First-principles data

hybrid DFT (HSE06) gives a neutral Zr vacancy (next to 4 Ge and 2 Si) in Zr3GeSi in C2/m (30-atom cell, from the pure elements) (remark: doubtful: it includes the strain energy of another functional's geometry) a formation enthalpy of 4.26 eV.

DFT (r2SCAN) predicts that a neutral He interstitial in Ta4CoSi in P4/mcc (24-atom cell, from the pure elements) has a formation enthalpy of 3.92 eV.

hybrid DFT (HSE06) gives a neutral aluminum antisite on the gallium site (site 4 of 4) in monoclinic ordered In0.125Ga0.5Al0.375N in Cm (32-atom cell, chemical potentials of the pure elements) a formation enthalpy of -1.88 eV.

DFT (r2SCAN) gives a neutral vacancy on the lead sublattice (next to 3 S and 3 Se) in triclinic Pb7SnS6Se2 in P-1 (32-atom cell, chemical potentials of the pure elements) a formation enthalpy of 1.37 eV.

DFT (r2SCAN) predicts that a neutral vacancy on the magnesium sublattice (site 1 of 2) in monoclinic ordered Mg0.5Hg0.25Zn0.25Te in Pm (32-atom cell, chemical potentials of the pure elements) has a formation enthalpy of 3.97 eV.

BEEF-vdW gives a neutral niobium antisite on the zirconium site in trigonal ordered ZrTa0.5Nb0.5Te4 in P-3m1 (36-atom cell, chemical potentials of the pure elements) (remark: doubtful: it includes the strain energy of another functional's geometry) a formation enthalpy of 1.38 eV.

DFT (r2SCAN) predicts that a neutral copper antisite on the zirconium site in cubic ZrTiMoCu intermetallic in F-43m (32-atom cell, chemical potentials of the pure elements) has a formation enthalpy of 1.31 eV.

DFT-PBEsol predicts that a neutral vacancy on the palladium sublattice (next to 8 Pd and 4 Zn) in orthorhombic Pd8Zn2As (palladium zinc arsenide) in Immm (33-atom cell, chemical potentials of the pure elements) has a formation enthalpy of 0.85 eV.

DFT (r2SCAN) predicts that a neutral oxygen interstitial in cubic Ni3Sb (nickel antimonide) in Pm-3n (supercell size: 32 atoms, chemical potential limit: Sb-rich) has a formation enthalpy of -0.29 eV.

r2SCAN+rVV10 gives a neutral boron interstitial in orthorhombic MnFe5Co6 intermetallic in Immm (24-atom cell, chemical potentials of the pure elements) (remark: doubtful: it includes the strain energy of another functional's geometry) a formation enthalpy of 2.04 eV.

DFT-PBEsol predicts that a neutral hydrogen interstitial in tetragonal Ba2TaRuO6 (barium tantalum ruthenium oxide) in P4/mmm (30-atom cell, chemical potentials of the pure elements) has a formation enthalpy of 0.83 eV.

DFT-PBEsol predicts that a neutral vacancy on the tantalum sublattice in tetragonal Ta2NbIr intermetallic in P4_2/mmc (32-atom cell, chemical potentials of the pure elements) has a formation enthalpy of 3.43 eV.

PBEsol+D3 gives a neutral copper interstitial in trigonal TlGeSbBr6 in P312 (27-atom cell, chemical potentials of the pure elements) (remark: doubtful: it includes the strain energy of another functional's geometry) a formation enthalpy of 2.21 eV.

hybrid DFT (HSE06) gives a neutral cobalt antisite on the gadolinium site in hexagonal Gd3CoAlS7 (gadolinium cobalt aluminum sulfide) in P6_3 (24-atom cell, chemical potentials of the pure elements) (remark: doubtful: it includes the strain energy of another functional's geometry) a formation enthalpy of 4.84 eV.

SOGGA11 gives a neutral aluminum self-interstitial in tetragonal BaZnAl3 intermetallic in I4mm (45-atom cell, chemical potentials of the pure elements) (remark: doubtful: it includes the strain energy of another functional's geometry) a formation enthalpy of 1.77 eV.

DFT (r2SCAN) predicts that a neutral gold antisite on the palladium site in tetragonal Ba3Pd4Au4 intermetallic in I-42m (33-atom cell, chemical potentials of the pure elements) (remark: doubtful: it includes the strain energy of another functional's geometry) has a formation enthalpy of -0.02 eV.